formula, system, theory, remark, transition level above valence band of Si (0/-1) [eV]
H interstitial near the SiO2/Si(001) interface (model 3), "5.6 Å into the amorphous SiO2 from interface 1, bonded to 1 O at charge +1, bonded to 1 Si at charge -1", TASK, one site in one model; one charge is only metastable; a lower state of another sort isn't counted; its depth differs with its charge; the same calculation in HSE06 missed its lab check, -0.24